Task: estimate the r2SCAN meta-GGA result for V_Si-S_C in 4H-SiC [P6_3mc, hexagonal] (polytype 4H, defect charge -2, positions: Si (4-fold C coordination, 1.88-1.89 Å) and C (4-fold Si coordination, 1.88-1.90 Å)) (remark: such values missed their lab check; the frozen core may make Si's shifts 10 to 20% too large).
Answer: initial-state Si 2p core-level binding-energy shift relative to the perfect crystal, averaged over 3 atoms 2.6 Å from the defect center -0.19 eV, Si 2p XPS binding energy shift from the pristine host (initial-state approximation, one atom 3.1 Å away from the defect center) -1.17 eV, average initial-state Si 2p core-level shift (CLS, binding-energy scale) from pristine bulk for 3 atoms in the shell 3.2 Å from the defect center, lower in value of the shell's 2 environments -1.21 eV, initial-state Si 2p core-level binding energy shift relative to the pristine crystal, averaged over 2 atoms at 3.2 Å from the defect center (higher value of 2 inequivalent site types at that distance) -1.11 eV and initial-state Si 2p core-level binding-energy shift relative to the perfect crystal, averaged over 3 atoms 3.7 Å from the defect center -1.21 eV

Task: estimate the r2SCAN meta-GGA result for V_O-V_Hf in HfSiO4 [I4_1/amd, tetragonal] (in the q = 0 charge state) (remark: such values missed their lab check).
Answer: Si 2p XPS binding energy shift from the pristine host (initial-state approximation, one atom 3.4 Å away from the defect center) 0.54 eV, O 1s XPS binding energy shift from the pristine host (initial-state approximation, one atom 3.5 Å away from the defect center) 0.61 eV and O 1s XPS binding energy shift from the pristine host (initial-state approximation, one atom 5.1 Å away from the defect center) 1.13 eV